GAM gives TiAlBr6 (R-3) a net magnetic moment μ of 0.1 Bohr magnetons per atom.
mBEEF gives CrSrF$_6$ (R$\bar{3}$m, no. 166) a net magnetic moment μ of 0.2 Bohr magnetons per atom.
r2SCAN meta-GGA gives GaCo$_4$Mn$_3$ (P4/mmm, no. 123) a net magnetic moment μ of 1.6 Bohr magnetons per atom.
HSE06 hybrid DFT gives Co$_3$RbO$_6$ (C2/m, no. 12) a net magnetic moment μ of 0.2 Bohr magnetons per atom.
OFR2 gives VHf$_2$TiO$_8$ (C222, no. 21) ((100) biaxial strain, ε = -2%) a net magnetic moment μ of 0.1 Bohr magnetons per atom.
HSE06+D3(BJ) gives PtFeSe (P$\bar{3}$m1, no. 164) (cell parameters taken from FeNiSe) a net magnetic moment μ of 1.1 Bohr magnetons per atom.
rVV10 gives C$_{12}$H$_{36}$Cl$_{12}$O$_6$S$_6$Tc$_3$ (P$\bar{1}$, no. 2) (3 GPa) a net magnetic moment μ of 0.1 Bohr magnetons per atom.
HSE06 hybrid DFT predicts that Mg2CoCu3O6 (Pm) (spins up-up-down) (remark: doubtful: the run may have ended in a false, metastable or unconverged electronic or spin state) has a net magnetic moment μ of 0.1 Bohr magnetons per atom.
DFT-LDA gives Fe$_2$NpSi$_2$ (I4/mmm, no. 139) ((001) biaxial strain, ε = +1.5%) a net magnetic moment μ of 0.0 Bohr magnetons per atom.
GGA-PBEsol gives Pt$_4$Fe$_2$MoCu (P4/mmm, no. 123) ((001) biaxial strain, ε = +0.75%) a net magnetic moment μ of 0.8 Bohr magnetons per atom.
r2SCAN meta-GGA predicts that CoAuAgIn (F-43m) (remark: not the ground state) has a net magnetic moment μ of 0.5 Bohr magnetons per atom.
WC predicts that A15 Fe (Pm$\bar{3}$n, no. 223) has a net magnetic moment μ of 2.4 Bohr magnetons per atom. In experiments on Fe (phase not stated), the saturation moment per atom is 2.22 μB (bulk crystalline).
GGA-PBEsol predicts that ZrFeF$_6$ (P4/mmm, no. 123) (P4/mmm chemical order, 33% hetero-pairs) has a net magnetic moment μ of 0.5 Bohr magnetons per atom.
GGA-PBEsol gives MgFeCl6 (R-3) (spins alternating (10-11) planes) a net magnetic moment μ of 0.0 Bohr magnetons per atom.
DFT-LDA gives Pd$_5$Co (R32, no. 155) ((0001) biaxial strain, ε = -1%) a net magnetic moment μ of 0.6 Bohr magnetons per atom.
HSE06 hybrid DFT predicts that VBaS$_2$H (P4/mmm, no. 123) has a net magnetic moment μ of 0.0 Bohr magnetons per atom.
DFT-LDA gives α-O (C2/m, no. 12) ((100) biaxial strain, ε = -4.5%) a net magnetic moment μ of 1.0 Bohr magnetons per atom.
SCAN+rVV10 gives V$_2$SSe$_3$ (Pmn2$_1$, no. 31) a net magnetic moment μ of 0.4 Bohr magnetons per atom.
HSE06 hybrid DFT predicts that Ni$_4$PtFe$_3$ (C2/m, no. 12) ((010) biaxial strain, ε = -1.5%) has a net magnetic moment μ of 1.6 Bohr magnetons per atom.
r2SCAN meta-GGA predicts that Fe$_3$PdPt (I4mm, no. 107) has a net magnetic moment μ of 1.9 Bohr magnetons per atom.
SCAN+rVV10 predicts that Al$_2$Ir$_2$FeMnZr$_2$ (P$\bar{4}$m2, no. 115) has a net magnetic moment μ of 0.5 Bohr magnetons per atom.
GGA-PBEsol gives CoMo$_8$ (I4/mmm, no. 139) (remark: doubtful: two programs disagree under PBEsol) a net magnetic moment μ of 0.3 Bohr magnetons per atom.
r²SCAN-L gives Ni$_2$La$_3$O$_7$ (I4/mmm, no. 139) a net magnetic moment μ of 0.2 Bohr magnetons per atom.
HSE06 hybrid DFT predicts that Cs4TiVF10 (C2/m) has a net magnetic moment μ of 0.2 Bohr magnetons per atom.
TASK predicts that Mn7Ni (Im-3m) has a net magnetic moment μ of 3.0 Bohr magnetons per atom.
HSE06 hybrid DFT gives tetragonal Ru$_2$Sr$_3$O$_7$ a net magnetic moment μ of 0.3 Bohr magnetons per atom.
SOGGA predicts that Os$_2$Pu (Fd$\bar{3}$m, no. 227) has a net magnetic moment μ of 1.4 Bohr magnetons per atom.
r2SCAN meta-GGA gives Rh$_5$NiCe$_2$B$_2$ (I4/mmm, no. 139) a net magnetic moment μ of 0.1 Bohr magnetons per atom.
r2SCAN meta-GGA gives Mn3FeB3C (Pm) (+2.4% biaxial strain in the (001) plane, other dimensions held) a net magnetic moment μ of 1.1 Bohr magnetons per atom.
r2SCAN meta-GGA gives ε-Co$_3$N ((10$\bar{1}$0) biaxial strain, ε = -0.8%) a net magnetic moment μ of 0.9 Bohr magnetons per atom.
GGA-PBEsol gives CoO (P6$_3$mc, no. 186) (remark: not the ground state; doubtful) a net magnetic moment μ of 0.6 Bohr magnetons per atom.
rVV10 gives MnFe2Co4Ni2 (P3m1) (on the lattice of MnFe2Co4Pd2) a net magnetic moment μ of 1.4 Bohr magnetons per atom.